Computed values

The etch step (*O)SiCl3 + Cl2(g) → *OCl + SiCl4(g) (Cl2 breaking the last Si-O back bond; once the site has reacted with 2 HCl) on α-cristobalite SiO2(101) with 4.9 Cl per nm² (1.63 nm² cell) was studied in rev-vdW-DF2//r²SCAN+rVV10 (remark: not checked against measurements), where its initial-state adsorption energy E_ad (negative for binding) equals -0.26 eV, its net energy change from isolated reactants to isolated products equals 1.31 eV, its energy change on forming the adsorbed products from the separated reactants equals 0.98 eV and its E_des of the gaseous product equals 0.33 eV.
Interstitial vanadium (V, which isn't a vacancy) in zinc-blende SiGe [F-43m] (an ordered alloy, charge +2, spin 3/2, about Td symmetry, nucleus: Si with 4 Ge at 2.39 to 2.47 Å and 1 V at 2.51 Å, 2.51 Å from the atom with the most spin, mean of 4 alike) was studied in r²SCAN on HSE06 geometries (remark: the isotropic part lacks core polarization), where its A_iso(²⁹Si) equals 17.1 MHz and its ²⁹Si anisotropic hyperfine parameter b (with A∥ = a + 2b) equals -0.07 MHz.
InAlP2 (P-4m2) with C replacing 3.12% of the P atoms, i.e. 6.8×10²⁰ C atoms per cm³ (ordered alloy, periodic dopants in charge state q = 0, undoped lattice parameters from r2SCAN, w/o SOC) was studied in LAK on r²SCAN geometries (remark: not checked against measurements), where its E_VBM − E_F equals 0.192 eV and its E_C − E_F equals 2.507 eV.
The vacancy-aluminum pair (V_Zn–Al_Zn) in wurtzite ZnO (charge -1, C1 symmetry, local vibrational mode: the 2nd highest of 7 found about its light atoms, mainly a stretch of O-Al) was studied in r2SCAN (remark: the defect has a further local mode, which wasn't calculated), where its modal KE fraction (O neighbour, 1.79 Å from defect Al) equals 0.43, its fraction of the mode's kinetic energy localized on the defect's Al atom equals 0.36, its fraction of the mode's kinetic energy on an O atom 1.80 Å from the defect's Al (larger fraction of 2 such atoms) equals 0.07, its fractional contribution to the mode's kinetic energy from the smaller contributor of 2 oxygen atoms 1.80 Å from the defect's aluminum equals 0.04 and its angle between the c axis and the displacement of the defect Al atom equals 57 degrees.
monolayer PtS2 on a polar monolayer of α-In2Se3-type Al2Te3 (2×2 on √3×√3 cells, rotated by 30°, the polar layer strained to fit, the polar layer's dipole away from PtS2, which lies on its sixfold side) was studied in HSE06 on r²SCAN+rVV10 geometries (remark: not checked against measurements), where its calculated E_gap equals 1.42 eV.
An O atom (bonded to 4 In; to 3 In without the defect; 3.57 Å from the defect) at an O vacancy holding one H (charge -1; as H on metal; the missing O was bonded to 2 In and 1 Ga; nearest metals In at 1.6 Å, In at 2.1 Å, Ga at 2.4 Å, Zn at 3.6 Å and In at 3.9 Å) in amorphous In-Ga-Zn-O (In:Ga:Zn = 10:1:1) was studied in r2SCAN (remark: such values missed their lab check; a learned potential made the glass; it may ionize in a larger cell; metals trap two of the electrons, and in HSE06 such forms are almost never as stable as charge +1), where its ¹⁷O quadrupolar coupling constant C_Q equals 2.43 MHz and its asymmetry parameter η of the electric field gradient tensor equals 0.49.
interstitial H in amorphous In-Ti-O with an In/Ti atomic ratio of 5/1 (averaged over O sites with 2 In + 1 Ti neighbours) was studied in r2SCAN (remark: a learned potential made the glass; not checked against measurements), where its energy relative to the average O site, charge +1 equals -0.08 eV.
Ru substituting for Cu at the coincidence interface of Al-terminated θ-CuAl2(001) with two sheets of graphene (one solute atom per 1.08 nm², matched at 3:20 surface cells, rotated by 15°, graphene strained by 3.5% and -0.4%) was studied in RPBE+D4 (remark: not checked against measurements; an idealized interface, with no sites tried inside the graphene; its dispersion energy is unsure; its electronic state is unsure), where its ΔE_seg for the lowest-energy segregation site, bulk CuAl2 substitutional reference (negative = attractive) equals -0.33 eV.